Simulation summary

Cu2Al2Se2TeS (P1)
functional: HSE06
remark: doubtful: it includes the strain energy of another functional's geometry
mixing energy relative to CuAlSeTe and CuAlSeS in the Cc structure: 17.14 meV atom⁻¹